Computed values

We ran WC on rhombohedral CaZrN<sub>2</sub> (space group R-3m) and found that its theoretical E<sub>g</sub>^dir is 0.983 eV.
We ran PBEsol on orthorhombic Ta<sub>3</sub>Ru<sub>4</sub>Al (space group Cmmm) and found that its volume per atom is 14.9 Å³ per atom.